At the r2SCAN level, an O atom (bonded to 2 In and 2 Ga; 2.99 Å from the defect) at interstitial H (charge +1; as a hydroxyl; nearest metals Ga at 2.5 Å, In at 2.7 Å, In at 2.7 Å, Ga at 2.8 Å and In at 3.1 Å) in amorphous In-Ga oxide (In:Ga = 1:1) (remark: not checked against measurements; a learned potential made the glass; without the cell's charged background, about 0.2 eV higher per unit of positive charge; with the core hole its sign may differ) shows a ΔE$_B$(O 1s, initial state) with respect to the pristine-film O average of 0.49 eV and a defect-induced initial-state shift in the O 1s binding energy of the same atom of -0.08 eV.
According to r2SCAN, a substitutional Re impurity at the Al site in intermetallic RuAl in No. 221 (remark: not checked against measurements) has a solution energy of Re relative to bulk Re and bulk Al of 0.88 eV.